GaBAl<sub>4</sub>N<sub>6</sub> (Cm) by DFT-PBEsol => orientationally averaged effective hole mass (harmonic average) 0.772 m_e
Ga<sub>5</sub>Sc<sub>3</sub>N<sub>8</sub> (P3m1) by DFT-PBE => orientationally averaged effective hole mass (harmonic average) 0.647 m_e, G<sub>Hill</sub> 65.96 GPa, Hill-averaged Young's modulus 172.9 GPa, elastic stiffness coefficient c<sub>11</sub> 260.7 GPa, elastic stiffness coefficient c<sub>12</sub> 103.5 GPa
WCoNiSi<sub>6</sub> (I4mm), at 6 GPa by DFT-PBEsol => density of states within about 0.2 eV of the Fermi energy 0.279 states/eV per atom
CdZn<sub>4</sub>S<sub>5</sub> (R3m) by DFT-PBEsol => unit-cell parameter a 3.842 Å, lattice constant c 47.48 Å, crystallographic density D<sub>x</sub> 4.386 g/cc, mean nearest-neighbour distance 2.333 Å